Simulation summary

[r²SCAN] Ru [P63/mmc], ordered alloy with Ga on 1 of 16 Ru sites, neutral Ru15Ga cell of symmetry P-6m2, in tension along [0001], other stresses relaxed (remark: run without spin, though a magnetic state lies lower at the highest stress): transverse strain perpendicular to the loading direction and to [2-1-10] at 15% tensile strain = -2.9 %, transverse strain perpendicular to the loading direction and to [2-1-10] at 17.5% tensile strain = -3.3 %